Task: estimate the PET-OMAD-S (machine-learned potential) result for the (010) surface of ScGaN2 (C2/m) (4.6 Å film) (remark: doubtful: the cell's symmetry or starting geometry may have kept it from a lower structure).
Answer: surface energy σ 2.6 J m-2